Crystal & Symmetry & System & Theory & Remark & Result \\
\hline
cesium tetrabromomanganate(II) (Cs2MnBr4) & Pnma & (1 0 0) face, Cs termination above Br and Cs & r²SCAN+U+rVV10 & - & moment within spheres of topmost atoms (Mn) 4.38 μB \\
HfZrN2 & P63/mmc & (10-11) surface, ending in half a plane of Hf over Zr & r2SCAN & - & tensile surface stress averaged over directions 2.3 N/m \\
LaHPo & P-6m2 & interstitial Cu & HSE06 & - & transition level above valence band (+1/0) 2.22 eV; transition level below conduction band (+1/0) 0.02 eV \\
SnAuPr & P63/mmc & (0001) face, a half layer of Pr termination above AuSn & r2SCAN & - & work function 2.25 eV \\
CaSrTeSe & R3m & N_Te defect, at the chemical potential limit most favorable to the defect & r²SCAN+rVV10 with HSE06 band edges & further charges may be stable & formation energy with Fermi level at valence band top (charge 0) 2.37 eV; formation energy with Fermi level at valence band top (charge -1) 3.03 eV \\
Mn7YO12 & Im-3 & - & r2SCAN & - & formation energy -2.29 eV per atom \\
rock-salt SrO & Fm-3m & Y on Sr's site, in the growth that favours it most & r²SCAN with HSE06 band edges & - & formation energy with Fermi level in mid gap -1.53 eV \\
Ni3AuSi6 & R-3m & (10-11) surface, ending in Ni over Si, Si, Ni and Si and, on the other side, ending in Si over Au & r2SCAN & - & mean surface energy 1.61 J/m²; mean tensile surface stress averaged over directions 0.6 N/m \\
Ir5La & P6/mmm & (0001) face, LaIr2 termination above 3 Ir and, on the other side, 3 Ir termination above LaIr2 & r2SCAN & - & mean surface energy 2.49 J/m²; mean tensile surface stress averaged over directions 2.7 N/m \\
yttrium(III) selenide (Y2Se3) & Fddd & (0 0 1) face, YSe2 termination above Y2Se2, from the bulk band edges & r²SCAN+rVV10 & - & ionization energy 5.32 eV \\
USe2O7 & P-1 & - & r²SCAN+rVV10 & - & layer spacing in the crystal 5.32 Å; shortest contact between layers 2.90 Å \\
corundum aluminum oxide & - & Ar_i migration, neutral charge state & r2SCAN & The lowest form's or the saddle's largest moves, in the smaller cell and then in HSE06, add up to over 0.8 Å, so HSE06's value is less sure & migration barrier (within the (0 0 1) plane) 1.22 eV; upper bound on the migration barrier (in all three dimensions) 2.59 eV \\
Si2CN4 & Aea2 & self-localized electron & r2SCAN & - & trapping energy 1.38 eV; level below conduction band 3.49 eV; distortion energy 2.11 eV; hopping barrier 1.04 eV \\
AlZnSbTe & R3m & Sb_Te defect, at the chemical potential limit most favorable to the defect & r²SCAN+rVV10 with HSE06 band edges & - & formation energy with Fermi level in mid gap -0.25 eV \\
L12 GaFe3 & Pm-3m & - & r2SCAN & - & nearest neighbours (Fe–Fe) 2.57 Å; nearest neighbours (Fe–Ga) 2.57 Å \\
monoclinic aluminum niobate & - & (0 1 0) face, AlNbO4 termination above AlNbO4, from the bulk band edges & r2SCAN & - & ionization energy 8.49 eV \\